First-principles data

Within r²SCAN+rVV10, the reaction P=O + H2O → P(OH)-OH of one molecule with one P=O bond in Si₂₈B₆P₄O₇₅ model of BPSG with three B and two P for every 14 Si (at one 1.45 Å bond picked for a low transition state, with the attacked P bonded to 4 O, and the double bond's O to 1 P, in the product) (remark: the glass is a bond-switching model) is found to have a distance from the attacked P to the double bond's O of 1.60 Å, a distance between the attacked P and the O of the molecule of 1.67 Å, a separation of the migrating hydrogen from the molecule-derived oxygen of 3.17 Å and a distance from the double bond's O to the transferred H of 0.97 Å.
The reaction P=O + HF → P(F)-OH of one molecule with one P=O bond in phosphosilicate glass with one P to eight Si (modelled as Si32P4O74) (at one 1.45 Å bond picked as typical, with the attacked P bonded to O at 1.45, O at 1.57, O at 1.57 and O at 1.58 Å, and the double bond's O to 1 P, with the molecule beside it, before it reacts) was studied in r²SCAN+rVV10 (remark: the glass is a bond-switching model), where its distance from the attacked P to the double bond's O equals 1.46 Å, its distance between the attacked P and the F of the molecule equals 3.84 Å, its separation of the migrating hydrogen from the molecule-derived fluorine equals 0.97 Å and its distance from the double bond's O to the transferred H equals 1.54 Å.